Calculated properties

Within DFT (PBEsol), Nb₂Mn₃Si (R3̄m) is found to have a DOS within ~0.2 eV of EF of 1.043 states/eV per atom, a spin polarization near the Fermi level of 48.58 % and a maximum site-projected spin moment of 0.988 μB. Within rev-vdW-DF2, ZrAgIn₂ (P4/mmm) is found to have a DOS within ~0.2 eV of EF of 0.383 states/eV per atom and an average vF of 5.810 10⁵ m/s. Within HSE06 hybrid DFT, Au₅Ag (P6̄2m) (sheared by +1.5% between the [0001] and [112̄0] axes) is found to have a DOS within ~0.2 eV of EF of 0.239 states/eV per atom, an energy difference ΔE with respect to the unstrained lattice of 0.333 meV atom⁻¹ and a shear stress of 0.388 GPa. CaCo2Ge2 (I4/mmm) was studied in DFT-LDA, where its DOS within ~0.2 eV of EF equals 0.456 states/eV per atom. NbRhIr₂ (P4/mmm) was studied in HSE06 hybrid DFT, where its DOS within ~0.2 eV of EF equals 0.274 states/eV per atom, its average vF equals 7.769 10⁵ m/s, its GH equals 216.4 GPa, its Young's modulus (Voigt–Reuss–Hill average) equals 534.0 GPa, its C11 equals 559.8 GPa and its C12 equals 210.9 GPa. Within HISS, Ta₃Li₂ (I4/mmm) is found to have a DOS within ~0.2 eV of EF of 0.558 states/eV per atom. Within r2SCAN meta-GGA, Sc3As2S (Immm) (-2% biaxial strain in the (100) plane) (remark: doubtful: the average over energy may be far from the value at the Fermi level itself, and can even change the other way) is found to have a DOS within ~0.2 eV of EF of 0.286 states/eV per atom. Within AM05, Pb₂TiNbO₆ (P4/mmm) ((001) biaxial strain, ε = +1%) is found to have a DOS within ~0.2 eV of EF of 0.253 states/eV per atom. Within SCAN, SrAg5Cd (I-4m2) is found to have a DOS within ~0.2 eV of EF of 0.384 states/eV per atom. YPtP (P6̄m2) was studied in WC, where its DOS within ~0.2 eV of EF equals 0.387 states/eV per atom, its average vF equals 5.200 10⁵ m/s, its orientationally averaged unscreened plasma frequency equals 4.103 eV, its Drude ħω_p (ab-plane component) equals 3.975 eV, its intraband plasma frequency ωp (E ∥ c) equals 4.348 eV and its ρ × λ (directional average) equals 17.99 10⁻¹⁶ Ω m². ZnGePAs (R3m) was studied in DFT-LDA, where its DOS within ~0.2 eV of EF equals 0.080 states/eV per atom. ReB₃ (R3̄m) was studied in r2SCAN meta-GGA, where its DOS within ~0.2 eV of EF equals 0.317 states/eV per atom. Within r²SCAN+rVV10, Hf₂ZrS₃Te₃ (P3m1) is found to have a DOS within ~0.2 eV of EF of 0.217 states/eV per atom. YHfAs (P4/nmm) was studied in SCAN, where its DOS within ~0.2 eV of EF equals 0.745 states/eV per atom. MnRhPtGa (F-43m) (on the lattice of MnRhPtAl) was studied in DFT (PBEsol), where its DOS within ~0.2 eV of EF equals 0.545 states/eV per atom, its average vF equals 4.235 10⁵ m/s, its spin polarization near the Fermi level equals -17.32 % and its maximum site-projected spin moment equals 3.707 μB. Ba2CaAu (P4/mmm) was studied in HSE06 hybrid DFT, where its DOS within ~0.2 eV of EF equals 0.994 states/eV per atom, its average vF equals 3.113 10⁵ m/s, its GH equals 10.18 GPa, its Young's modulus (Voigt–Reuss–Hill average) equals 25.83 GPa, its C11 equals 38.14 GPa and its C12 equals 7.60 GPa.